gaseous Si(CH2SiMe3)(OMe)3 (name: trimethoxy(trimethylsilylmethyl)silane) was studied in binary-encounter-Bethe (BEB) theory on Hartree-Fock orbitals with an ωB97M-V threshold (remark: not checked against measurements), where its peak electron-impact total ionization cross section (TICS) equals 29.2 Å² and its peak position of the electron-impact ionization cross section equals 78 eV.
Within LAK on r2SCAN geometries, an O atom (bonded to 4 In at 2.11 to 2.37 Å) (the lower in coupling of 2 such) in glassy In₂O₃ (undefected host, quenched structure no. 1) (remark: such values missed their lab check; a learned potential made the glass) is found to have a ¹⁷O quadrupole coupling constant (C_Q) of -2.82 MHz.
an adlayer of NH2 on Si/Ti-terminated C54-TiSi2(131) (axes a < b < c) (1.11 nm² cell) was studied in r2SCAN+rVV10//rev-vdW-DF2 (remark: not checked against measurements), where its adlayer formation energy per adsorbate at 0.9/nm², with gaseous NH₃ and H₂ as reference states equals -1.17 eV, its adlayer formation energy per adsorbate at 3.6/nm², with gaseous NH₃ and H₂ as reference states equals -1.03 eV, its adlayer formation energy per adsorbate at 5.4/nm², with gaseous NH₃ and H₂ as reference states equals -0.95 eV, its adlayer formation energy per adsorbate at 7.2/nm², with gaseous NH₃ and H₂ as reference states equals -0.83 eV, its adlayer formation energy per adsorbate at 9.0/nm², with gaseous NH₃ and H₂ as reference states equals -0.76 eV and its adlayer formation energy per adsorbate at 10.9/nm², with gaseous NH₃ and H₂ as reference states equals -0.63 eV.
Within DFT-HSE06, wurtzite GaN co-doped with Be (4.17% of cation sites) and Sn (4.17% of cation sites) (cell and ions relaxed to zero stress, single Ga₄₄Be₂Sn₂N₄₈ SQS cell) (remark: not checked against measurements) is found to have an a-axis length of 3.183 Å and a lattice constant c of 5.173 Å.
The reaction PH2C(CH3)3(g) → PHC(CH3)3* + H* (dissociative adsorption) at neighbouring atoms of two dimers in one row (bare Si and bare Si) on otherwise H-covered Si(001)-2×1 (2.36 nm² cell) was studied in r2SCAN+rVV10, where its new P-Si bond length in the product equals 2.26 Å and its new H-Si bond length in the product equals 1.49 Å.
Within rev-vdW-DF2//r2SCAN+rVV10, the reaction O-H* + HfCl4 → O-HfCl3* + HCl (first ligand exchange) on amorphous HfO2 with 6.7 OH per nm² (1.19 nm² cell) (remark: not checked against measurements; one patch of a glass that a learned potential made) is found to have an energy of adsorption before reaction, with negative values for bound states of -2.37 eV, an energy of reaction between isolated reactants and isolated products of -1.23 eV, a reaction energy from separated reactants to adsorbed products, before desorption of -1.53 eV and an energy required to desorb the gaseous product of 0.30 eV.
gaseous AlEt2Cl (name: chlorodiethylaluminium) was studied in PBE0-D3(BJ)//ωB97X-D3(BJ) (remark: not checked against measurements), where its adiabatic electron affinity (EA_a) equals 0.49 eV and its E(neutral) − E(anion) at the anion's equilibrium geometry equals 1.38 eV.
Within r2SCAN+rVV10//rev-vdW-DF2, the reaction SiH4* → SiH3* + H* on Mo(110) precovered with 2.9 (CH3)3CN per nm² (1.75 nm² cell) (remark: the same calculation in rev-vdW-DF2 missed its lab check on clean surfaces' barriers) is found to have an apparent activation barrier, referenced to the gas-phase reactant of -2.49 eV.